orthorhombic BiSc5Te4 [Immm, No. 71], neutral Bi on the Sc site (site 2 of 3), 30-atom cell | DFT (r2SCAN) | avg. 1NN radial relaxation around the defect (+ outward, − inward): 0.204 Å | largest atomic shift in the host crystal: 0.513 Å
orthorhombic Co7Ni5 [Pmm2, No. 25], neutral Co-site vacancy (site 5 of 5), 36-atom cell | DFT (r2SCAN) | avg. 1NN radial relaxation around the defect (+ outward, − inward): -0.028 Å | largest atomic shift in the host crystal: 0.049 Å
tetragonal CrMgPd6 [P4/mmm, No. 123], neutral Mg-site vacancy, 32-atom cell | DFT (r2SCAN) | avg. 1NN radial relaxation around the defect (+ outward, − inward): -0.030 Å | largest atomic shift in the host crystal: 0.042 Å
orthorhombic BiCuF2S [Cmcm, No. 63], neutral F-site vacancy, 30-atom cell | DFT (r2SCAN) | avg. 1NN radial relaxation around the defect (+ outward, − inward): -0.017 Å | largest atomic shift in the host crystal: 0.731 Å
tetragonal AlMg2NaS4 [I-42m, No. 121], neutral Mg on the Al site, 64-atom cell | DFT (r2SCAN) | avg. 1NN radial relaxation around the defect (+ outward, − inward): 0.141 Å | largest atomic shift in the host crystal: 0.198 Å
trigonal HfK3Nb2O9 [P-3m1, No. 164], neutral K-site vacancy (site 1 of 2), 30-atom cell | DFT (r2SCAN) | avg. 1NN radial relaxation around the defect (+ outward, − inward): 0.014 Å | largest atomic shift in the host crystal: 0.070 Å
ZrNi8Zn3 [P3m1], neutral Zn vacancy (next to 12 Ni and 4 Zn), 36-atom cell | DFT (r2SCAN) | avg. 1NN radial relaxation around the defect (+ outward, − inward): -0.032 Å | largest atomic shift in the host crystal: 0.239 Å
trigonal P2Rh2Sr [P3221, No. 154], neutral Rh-site vacancy (site 1 of 2), 30-atom cell | DFT (r2SCAN) | avg. 1NN radial relaxation around the defect (+ outward, − inward): 0.080 Å | largest atomic shift in the host crystal: 0.145 Å
CaRhAl11 [P-1], neutral Ca-on-Al antisite (next to 10 Al), 26-atom cell | DFT (r2SCAN) | avg. 1NN radial relaxation around the defect (+ outward, − inward): 0.073 Å | largest atomic shift in the host crystal: 0.105 Å
rhombohedral Ir3Sc2Sn2 [R3m, No. 160], neutral Sc on the Sn site (7-fold site), 28-atom cell | DFT (r2SCAN) | avg. 1NN radial relaxation around the defect (+ outward, − inward): -0.014 Å | largest atomic shift in the host crystal: 0.027 Å
Sr4SSe3 [P2/c], neutral Sr vacancy (next to 1 S and 5 Se), 32-atom cell | DFT (r2SCAN) | avg. 1NN radial relaxation around the defect (+ outward, − inward): 0.074 Å | largest atomic shift in the host crystal: 0.173 Å
Rh4CuAl3 [R-3m], neutral Al vacancy (8-fold site), 32-atom cell | DFT (r2SCAN) | avg. 1NN radial relaxation around the defect (+ outward, − inward): 0.000 Å | largest atomic shift in the host crystal: 0.046 Å
trigonal MgS3Te3Zn5 [P3m1, No. 156], neutral Zn-site vacancy (site 2 of 5), 36-atom cell | DFT (r2SCAN) | avg. 1NN radial relaxation around the defect (+ outward, − inward): -0.181 Å | largest atomic shift in the host crystal: 0.231 Å
HfZrO4 [I41/amd], neutral Zr vacancy, 24-atom cell | DFT (r2SCAN) | avg. 1NN radial relaxation around the defect (+ outward, − inward): 0.079 Å | largest atomic shift in the host crystal: 0.094 Å
Ta2VW3 [P4/mmm], neutral V-on-Ta antisite, 24-atom cell | DFT (r2SCAN) | avg. 1NN radial relaxation around the defect (+ outward, − inward): -0.022 Å | largest atomic shift in the host crystal: 0.038 Å
monoclinic As2Ga6P3Sb [Cm, No. 8], neutral Ga-site vacancy (site 1 of 6), 36-atom cell | DFT (r2SCAN) | avg. 1NN radial relaxation around the defect (+ outward, − inward): -0.115 Å | largest atomic shift in the host crystal: 0.259 Å
Mn6Co5Ni [Immm], neutral Mn vacancy (next to 6 Co and 2 Ni), 24-atom cell | DFT (r2SCAN) | avg. 1NN radial relaxation around the defect (+ outward, − inward): -0.118 Å | largest atomic shift in the host crystal: 0.171 Å
monoclinic C3N3Nb2Zr4 [C2/m, No. 12], neutral C-site vacancy (site 2 of 2), 36-atom cell | DFT (r2SCAN) | avg. 1NN radial relaxation around the defect (+ outward, − inward): 0.104 Å | largest atomic shift in the host crystal: 0.157 Å
rhombohedral Bi2S3Sb2 [R-3m, No. 166], neutral Bi on the Sb site, 28-atom cell | r²SCAN+D3(BJ) | avg. 1NN radial relaxation around the defect (+ outward, − inward): 0.014 Å | largest atomic shift in the host crystal: 0.024 Å
tetragonal MoNb3Ru2 [P4/mmm, No. 123], neutral Ru on the Nb site (14-fold site), 24-atom cell | DFT (r2SCAN) | avg. 1NN radial relaxation around the defect (+ outward, − inward): 0.004 Å | largest atomic shift in the host crystal: 0.302 Å
monoclinic AlIn3P3Sb [Cm, No. 8], neutral P on the Al site, 32-atom cell | DFT (r2SCAN) | avg. 1NN radial relaxation around the defect (+ outward, − inward): 0.035 Å | largest atomic shift in the host crystal: 0.360 Å
trigonal ordered PtS0.8Se1.2 [P-3m1, No. 164], neutral Se-site vacancy (site 3 of 3), 60-atom cell | r²SCAN+D3(BJ) | avg. 1NN radial relaxation around the defect (+ outward, − inward): 0.061 Å | largest atomic shift in the host crystal: 0.149 Å
TiNbCSn [P-6m2], neutral Sn vacancy (next to 6 Nb and 6 Sn), 32-atom cell | DFT (r2SCAN) | avg. 1NN radial relaxation around the defect (+ outward, − inward): -0.011 Å | largest atomic shift in the host crystal: 0.067 Å
monoclinic MoNb3W3 [Cm, No. 8], neutral W-site vacancy (site 1 of 3), 28-atom cell | DFT (r2SCAN) | avg. 1NN radial relaxation around the defect (+ outward, − inward): -0.028 Å | largest atomic shift in the host crystal: 0.090 Å